DFT (r2SCAN) gives Cl replacing Al at the coincidence-site interface joining the (111) face of Al3Sc to the N-terminated (000-1) face of wurtzite AlN (A = 1.16 nm² per solute, coincidence lattice of 4:13 surface meshes, azimuthal rotation 13.9°, AlN strained by 3.2% and 3.2%) (remark: not checked against measurements; an idealized interface, with no sites tried inside the AlN; the solute relaxes over 1 Å off that site) a segregation energy from a substitutional site in bulk Al3Sc (negative if bound) (most stable site) of -2.43 eV.
DFT (r2SCAN) predicts that copper on Al sites in the Al3Sc(111) / N-terminated WC-type TaN(0001) coincidence interface (substituting at the most open Al lattice site, areal density one solute per 0.87 nm², 1:4 cell matching, rotation angle 0°, TaN in-plane strains of -1.6% and -1.6%) (remark: not checked against measurements; an idealized interface, with no sites tried inside the TaN) has a segregation energy from a substitutional site in bulk Al3Sc (negative if bound) of 0.08 eV.